[r²SCAN] B₄Hg₆O₉ [R3, rhombohedral]: density = 7.31 g/cm³, energy of cohesion = 4.26 eV per atom
[PBE] BaIn₄P₄Sr [P3̄m1, trigonal]: average volume per atom = 27.8 A^3/atom
[Boltzmann equation in r2SCAN, with Mg's mass set to 65.4] SrMg2As2 [P-3m1], temperature: 300, grain: 50, mass of: Mg, mass: 65.4: orientation-averaged phonon thermal conductivity at 300 K from the Boltzmann transport equation using r²SCAN and a modified mass for one element = 5.51 W/m-K, r2SCAN Boltzmann-transport lattice thermal conductivity κl along the best-conducting direction at 300 K after mass substitution on one element = 5.78 W/m-K, lowest directional κL at 300 K (r2SCAN, phonon BTE, mass of one element altered) = 4.95 W/m-K, κ_lat anisotropy ratio (max/min) at 300 K from the r2SCAN phonon BTE with mass substitution on a single element = 1.17, mean phonon thermal conductivity of the isotopically pure crystal at 300 K from the Boltzmann transport equation in r2SCAN, with the mass of one element altered = 5.66 W/m-K, average frequency-normalised phonon broadening at 300 K from Boltzmann transport in r2SCAN with a modified mass for one element = 1.0 %
[r²SCAN] hP16-tungsten triboride [P6₃/mmc, hexagonal]: average volume per atom = 9.2 A^3/atom
[r²SCAN] AgBiLi₂ [Fm3̄m, cubic]: density = 7.34 g/cm³, energy above the lowest-energy combination of other phases = 60 meV/atom, energy of cohesion = 2.44 eV per atom, electronic density of states at the Fermi level N(EF) = 0.32 per eV per atom
[HSE06] FN₆Na₃ [P3̄m1, trigonal]: calculated smallest direct band-gap energy Eg,dir = 5.77 eV, density = 2.04 g/cm³, energy above the lowest-energy combination of other phases = 14 meV/atom
[r²SCAN] alpha-diniobium carbide [Pnma, orthorhombic]: spectral width of the hyperbolic region = 0.00 eV, chroma C* = 2, lightness L* = 77, CIELAB a* = 0.00, CIE b* = 2, minimum ħω_p over polarizations = 2.12 eV
[r²SCAN] S₄Sc₂Zr [P4/mmm, tetragonal]: formation energy per atom = -1.99 eV per atom
[PBE] Ru₂Si₂Y [I4/mmm, tetragonal]: net magnetization = 0.00 μ_B/atom
[r²SCAN] FeZr₃ [C2/m, monoclinic]: formation energy per atom = 0.00 eV per atom
[HSE06] Br₂F₂Nb [Immm, orthorhombic]: calculated smallest direct band-gap energy Eg,dir = 3.02 eV
[LDA] TaNbB4 [Pmmm], compare: mixture: DFT-LDA atomic volume = 8.89 A^3/atom, LDA-calculated formation enthalpy ΔHf at 0 K = -0.755 eV per atom